Calculated properties

When tetragonal intermetallic Ti₄MnPd₁₅ [No. 123] is calculated with r2SCAN meta-GGA, the energy of formation is -0.61 eV/atom. When BaAgCu2Cl6 [P-1] is calculated with r2SCAN+U+rVV10, the energy of formation is -1.26 eV/atom. When tetragonal calcium manganese palladium germanide Ca₂MnPd₄Ge₃ [No. 115] is calculated with r2SCAN meta-GGA, the energy of formation is -0.68 eV/atom. We ran r2SCAN meta-GGA on rhombohedral intermetallic Sc₄RuPd₂Sn [No. 166] and found that its energy of formation is -0.78 eV/atom. We ran r2SCAN+rVV10 on tetragonal rubidium thallium ruthenium chloride Rb₂TlRuCl₆ [No. 87] and found that its energy of formation is -1.50 eV/atom. When Mg6IrPt5 [Cmmm] is calculated with r2SCAN meta-GGA, the energy of formation is -0.81 eV/atom. We ran r2SCAN+rVV10 on triclinic mercury plutonium iodide HgPuI₃ [No. 2] and found that its energy of formation is -1.02 eV/atom. When hexagonal YbFeOSe [No. 186] is calculated with r2SCAN meta-GGA, the energy of formation is -1.82 eV/atom. We ran r2SCAN meta-GGA on tetragonal intermetallic YMgPd₂ [No. 123] and found that its energy of formation is -0.78 eV/atom. When tetragonal barium actinium neptunium nitride BaAcNpN₄ [No. 107] is calculated with r2SCAN meta-GGA, the energy of formation is -1.23 eV/atom. We ran r2SCAN meta-GGA on cubic intermetallic Y₆Pd₁₃Al₄ [No. 229] and found that its energy of formation is -0.95 eV/atom. When tetragonal barium neodymium manganese oxide BaNdMn₂O₆ [No. 123] is calculated with r2SCAN+U, the energy of formation is -2.74 eV/atom.